DFT results

DFT-LDA run on C6H2I4 (P21/c, #14) (remark: doubtful) finished: hole mass (harmonic mean over directions) = 1.408 m_e
vdW-DF-cx run on BaGa2P2O7 (R32) (remark: doubtful: the cell's symmetry or starting geometry may have kept it from a lower structure) finished: hole mass (harmonic mean over directions) = 1.062 m_e
PBEsol+D4 run on C3H3BrO2 (Cmc21, #36) (remark: doubtful) finished: hole mass (harmonic mean over directions) = 5.803 m_e
DFT (r2SCAN) run on AlTlCs2Cl6 (Fm-3m, #225) finished: hole mass (harmonic mean over directions) = 1.337 m_e
WC run on Ac2HfN2Te2 (I4/mmm) finished: hole mass (harmonic mean over directions) = 0.298 m_e, median energy of the optical transitions = 4.064 eV
DFT (r2SCAN) run on Ga2TiF8 (C2/m, #12) finished: hole mass (harmonic mean over directions) = 1.264 m_e
DFT-LDA run on SnZrS2Se2 (P-3m1, #164) finished: hole mass (harmonic mean over directions) = 0.300 m_e
rVV10 run on CH4N2S (P21/c) finished: hole mass (harmonic mean over directions) = 3.060 m_e
vdW-DF2 run on C16H2Br2F10N4 (P-1), at 4 GPa finished: hole mass (harmonic mean over directions) = 2.466 m_e
DFT (r2SCAN) run on PbI2, sheet, -0.5% biaxial strain in its plane finished: hole mass (harmonic mean over directions) = 1.237 m_e, energy relative to the unstrained cell = 0.217 meV/atom, mean in-plane stress, positive in tension = -0.100 N/m
DFT (r2SCAN) run on Ag2KPCl6 (R3, #146) (remark: doubtful: it relaxed to a cell whose proportions differ from the given one's by over 8%) finished: hole mass (harmonic mean over directions) = 2.515 m_e
TM run on SrSi4O9 (P-6c2) finished: hole mass (harmonic mean over directions) = 2.020 m_e
DFT-LDA run on C8H4N2Se2 (P21/c, #14) finished: hole mass (harmonic mean over directions) = 3.400 m_e
DFT (r2SCAN) run on ordered Mg0.5Cd0.5CN2 (R-3m, #166) finished: hole mass (harmonic mean over directions) = 1.205 m_e, shear modulus (Hill average) = 24.99 GPa, Young's modulus (Hill average) = 69.31 GPa, elastic constant C11 = 129.8 GPa, elastic constant C12 = 56.11 GPa
DFT (PBEsol) run on Ga2SeSTe (Cc), +3% shear strain between [010] and [001] finished: hole mass (harmonic mean over directions) = 0.420 m_e, median energy of the optical transitions = 4.689 eV, energy relative to the unstrained cell = 1.491 meV/atom, shear stress = 0.598 GPa
DFT (r2SCAN) run on C3H6MoN2O6 (P21/m), at 3 GPa (remark: doubtful: the result may have an error that comes from the set-up or the analysis) finished: hole mass (harmonic mean over directions) = 4.278 m_e
DFT (PBEsol) run on BaGe3O4 (P-62c, #190) finished: hole mass (harmonic mean over directions) = 0.777 m_e, shear modulus (Hill average) = 21.22 GPa, Young's modulus (Hill average) = 54.84 GPa, elastic constant C11 = 48.83 GPa, elastic constant C12 = 36.42 GPa
MVS run on alpha-quartz SiO2 (P3221) (remark: doubtful) finished: hole mass (harmonic mean over directions) = 3.590 m_e
DFT (r2SCAN) run on MgZnSn2O6 (R3), on the lattice of ZnCdSn2O6 finished: hole mass (harmonic mean over directions) = 2.024 m_e
DFT (PBEsol) run on ZrCdF6 (Cmme, #67) finished: hole mass (harmonic mean over directions) = 2.351 m_e, median energy of the optical transitions = 10.43 eV
DFT (PBEsol) run on ordered CsMg0.5Cd0.5Sb0.75As0.25 (Fmm2, #42) (remark: doubtful: the gap is so narrow that the bands may be inverted) finished: hole mass (harmonic mean over directions) = 0.382 m_e
LAK run on Zn3Mg4O7 (R-3m, #166), at 4 GPa finished: hole mass (harmonic mean over directions) = 1.286 m_e
DFT (PBEsol) run on GeC (R3m, #160), at the lattice parameters of SiC finished: hole mass (harmonic mean over directions) = 0.519 m_e
DFT (r2SCAN) run on InAl2Sb3 (Imm2), +2.25% shear strain between [010] and [100] finished: hole mass (harmonic mean over directions) = 0.163 m_e, energy relative to the unstrained cell = 0.982 meV/atom, shear stress = 0.447 GPa
rev-vdW-DF2 run on Hf3S5Se (Cm, #8) finished: hole mass (harmonic mean over directions) = 0.317 m_e
DFT (r2SCAN) run on β-Ge3N4 (P63/m, #176), under biaxial strain of +3% in the (11-20) plane, other dimensions fixed finished: hole mass (harmonic mean over directions) = 1.564 m_e, energy relative to the unstrained cell = 29.59 meV/atom, mean in-plane stress, positive in tension = 12.43 GPa
MGGAC run on Hg2Be3S4Se (I-4m2) finished: hole mass (harmonic mean over directions) = 0.468 m_e
r²SCAN+D3(BJ) run on UCa2Sb2O10 (C2/m, #12) (remark: doubtful) finished: hole mass (harmonic mean over directions) = 2.322 m_e
DFT (PBEsol) run on InCuMg2Se4 (I-4, #82), at 6 GPa finished: hole mass (harmonic mean over directions) = 0.408 m_e
HSE06+D3(BJ) run on C6H8Al2O4 (P-1, #2), uniaxially strained by +2% along [001] (remark: doubtful) finished: hole mass (harmonic mean over directions) = 1.163 m_e
DFT (PBEsol) run on Rb2SiF6 (Fm-3m, #225) (remark: doubtful) finished: hole mass (harmonic mean over directions) = 8.389 m_e
DFT (PBEsol) run on MgSr2BaTe4 (P2/m, #10) finished: hole mass (harmonic mean over directions) = 0.299 m_e, shear modulus (Hill average) = 19.87 GPa, Young's modulus (Hill average) = 50.51 GPa, Poisson's ratio (Hill average) = 0.271, longitudinal speed of sound in a polycrystal = 3.563 km/s